Sb₂O₂(CO₃) (#9) was studied in G0W0@r2SCAN (with r2SCAN's spin-orbit coupling added), where its calculated direct bandgap Eg,dir (G0W0 with SOC) equals 5.61 eV and its calculated Eg,dir − Eg (G0W0+SOC) equals 0.16 eV.
CaZn₂AsP (#156) was studied in G0W0@r2SCAN (with r2SCAN's spin-orbit coupling added), where its calculated direct bandgap Eg,dir (G0W0 with SOC) equals 1.60 eV and its calculated Eg,dir − Eg (G0W0+SOC) equals 0.04 eV.
CaGa₂AsH₂ (#1) was studied in G0W0@r2SCAN (with r2SCAN's spin-orbit coupling added), where its calculated direct bandgap Eg,dir (G0W0 with SOC) equals 1.66 eV and its calculated Eg,dir − Eg (G0W0+SOC) equals 0.00 eV.
Within G0W0@r2SCAN (with r2SCAN's spin-orbit coupling added), CsLiO (#64) is found to have a calculated direct bandgap Eg,dir (G0W0 with SOC) of 4.34 eV and a calculated Eg,dir − Eg (G0W0+SOC) of 0.00 eV.
Within G0W0@r2SCAN (with r2SCAN's spin-orbit coupling added), Li8As2Te (Immm) is found to have a calculated direct bandgap Eg,dir (G0W0 with SOC) of 2.54 eV and a calculated Eg,dir − Eg (G0W0+SOC) of 0.24 eV.
Within G0W0@r2SCAN (with r2SCAN's spin-orbit coupling added), Cs2RbKI4 (Pmm2) is found to have a calculated direct bandgap Eg,dir (G0W0 with SOC) of 5.91 eV and a calculated Eg,dir − Eg (G0W0+SOC) of 0.00 eV.
Within G0W0@r2SCAN (with r2SCAN's spin-orbit coupling added), Zn(NH₃)CN₂ (#43) is found to have a calculated direct bandgap Eg,dir (G0W0 with SOC) of 5.70 eV and a calculated Eg,dir − Eg (G0W0+SOC) of 0.00 eV.
Within G0W0@r2SCAN (without spin-orbit coupling, for such light atoms), Li₅NCl₂ (#166) is found to have a calculated direct bandgap Eg,dir (G0W0 with SOC) of 4.05 eV and a calculated Eg,dir − Eg (G0W0+SOC) of 0.10 eV.
Within G0W0@r2SCAN (with r2SCAN's spin-orbit coupling added), CaHSeI (#31) is found to have a calculated direct bandgap Eg,dir (G0W0 with SOC) of 5.82 eV and a calculated Eg,dir − Eg (G0W0+SOC) of 0.00 eV.
Within G0W0@r2SCAN (with r2SCAN's spin-orbit coupling added), TlI (#225) is found to have a calculated direct bandgap Eg,dir (G0W0 with SOC) of 2.86 eV and a calculated Eg,dir − Eg (G0W0+SOC) of 0.00 eV.
CsSnI2Cl (Pnma) was studied in G0W0@r2SCAN (with r2SCAN's spin-orbit coupling added), where its calculated direct bandgap Eg,dir (G0W0 with SOC) equals 1.25 eV and its calculated Eg,dir − Eg (G0W0+SOC) equals 0.00 eV.
Within G0W0@r2SCAN (with r2SCAN's spin-orbit coupling added), CsTl7(TeO3)4 (Pc) is found to have a calculated direct bandgap Eg,dir (G0W0 with SOC) of 3.40 eV and a calculated Eg,dir − Eg (G0W0+SOC) of 0.00 eV.
Within G0W0@r2SCAN (with r2SCAN's spin-orbit coupling added), RbBaInI4 (I212121) is found to have a calculated direct bandgap Eg,dir (G0W0 with SOC) of 4.73 eV and a calculated Eg,dir − Eg (G0W0+SOC) of 0.27 eV.
Within G0W0@r2SCAN (with r2SCAN's spin-orbit coupling added), Ba2InSbO6 (Fm-3m) is found to have a calculated direct bandgap Eg,dir (G0W0 with SOC) of 3.08 eV and a calculated Eg,dir − Eg (G0W0+SOC) of 0.00 eV.
Cs2AuN3 (P4/mbm) was studied in G0W0@r2SCAN (with r2SCAN's spin-orbit coupling added), where its calculated direct bandgap Eg,dir (G0W0 with SOC) equals 4.84 eV and its calculated Eg,dir − Eg (G0W0+SOC) equals 0.00 eV.
Within G0W0@r2SCAN (with r2SCAN's spin-orbit coupling added), CsSbO₂ (#15) is found to have a calculated direct bandgap Eg,dir (G0W0 with SOC) of 4.41 eV and a calculated Eg,dir − Eg (G0W0+SOC) of 0.02 eV.
Within G0W0@r2SCAN (with r2SCAN's spin-orbit coupling added), PbB₄O₇ (#31) is found to have a calculated direct bandgap Eg,dir (G0W0 with SOC) of 6.72 eV and a calculated Eg,dir − Eg (G0W0+SOC) of 0.59 eV.
AuInS₂ (#166) was studied in G0W0@r2SCAN (with r2SCAN's spin-orbit coupling added), where its calculated direct bandgap Eg,dir (G0W0 with SOC) equals 2.15 eV and its calculated Eg,dir − Eg (G0W0+SOC) equals 0.09 eV.
MgIn2SnP4 (I-4) was studied in G0W0@r2SCAN (with r2SCAN's spin-orbit coupling added), where its calculated direct bandgap Eg,dir (G0W0 with SOC) equals 1.70 eV and its calculated Eg,dir − Eg (G0W0+SOC) equals 0.00 eV.
Within G0W0@r2SCAN (with r2SCAN's spin-orbit coupling added), Tl₂SeCl₆ (#225) is found to have a calculated direct bandgap Eg,dir (G0W0 with SOC) of 4.04 eV and a calculated Eg,dir − Eg (G0W0+SOC) of 0.25 eV.
Within G0W0@r2SCAN (with r2SCAN's spin-orbit coupling added), molybdomenite (PbSeO₃) is found to have a calculated direct bandgap Eg,dir (G0W0 with SOC) of 4.39 eV and a calculated Eg,dir − Eg (G0W0+SOC) of 0.00 eV.
LiSbP₂Se₆ (#163) was studied in G0W0@r2SCAN (with r2SCAN's spin-orbit coupling added), where its calculated direct bandgap Eg,dir (G0W0 with SOC) equals 2.33 eV and its calculated Eg,dir − Eg (G0W0+SOC) equals 0.18 eV.
LaBiSb₂O₈ (#5) was studied in G0W0@r2SCAN (with r2SCAN's spin-orbit coupling added), where its calculated direct bandgap Eg,dir (G0W0 with SOC) equals 4.60 eV and its calculated Eg,dir − Eg (G0W0+SOC) equals 0.06 eV.
Sr3SnS4 (R3m) was studied in G0W0@r2SCAN (with r2SCAN's spin-orbit coupling added), where its calculated direct bandgap Eg,dir (G0W0 with SOC) equals 1.92 eV and its calculated Eg,dir − Eg (G0W0+SOC) equals 0.00 eV.
Ca₃Zn₂As₂H₄ (#139) was studied in G0W0@r2SCAN (with r2SCAN's spin-orbit coupling added), where its calculated direct bandgap Eg,dir (G0W0 with SOC) equals 2.23 eV and its calculated Eg,dir − Eg (G0W0+SOC) equals 0.52 eV.
Within G0W0@r2SCAN (with r2SCAN's spin-orbit coupling added), rock-salt KBr (Fm-3m) is found to have a calculated direct bandgap Eg,dir (G0W0 with SOC) of 7.40 eV and a calculated Eg,dir − Eg (G0W0+SOC) of 0.00 eV.
β-PbO (Pbcm) was studied in G0W0@r2SCAN (with r2SCAN's spin-orbit coupling added), where its calculated direct bandgap Eg,dir (G0W0 with SOC) equals 3.28 eV and its calculated Eg,dir − Eg (G0W0+SOC) equals 0.25 eV.
Within G0W0@r2SCAN (with r2SCAN's spin-orbit coupling added), SrSnN₂ (#166) is found to have a calculated direct bandgap Eg,dir (G0W0 with SOC) of 2.08 eV and a calculated Eg,dir − Eg (G0W0+SOC) of 0.00 eV.
K₂TlAsS₃ (#198) was studied in G0W0@r2SCAN (with r2SCAN's spin-orbit coupling added), where its calculated direct bandgap Eg,dir (G0W0 with SOC) equals 3.70 eV.
BaMgSbH (#129) was studied in G0W0@r2SCAN (with r2SCAN's spin-orbit coupling added), where its calculated direct bandgap Eg,dir (G0W0 with SOC) equals 1.93 eV and its calculated Eg,dir − Eg (G0W0+SOC) equals 0.19 eV.
Within G0W0@r2SCAN (with r2SCAN's spin-orbit coupling added), RbMgPS₄ (#23) is found to have a calculated direct bandgap Eg,dir (G0W0 with SOC) of 5.21 eV and a calculated Eg,dir − Eg (G0W0+SOC) of 0.00 eV.
Within G0W0@r2SCAN (with r2SCAN's spin-orbit coupling added), Mg₃InSb₃ (#20) is found to have a calculated direct bandgap Eg,dir (G0W0 with SOC) of 0.99 eV and a calculated Eg,dir − Eg (G0W0+SOC) of 0.00 eV.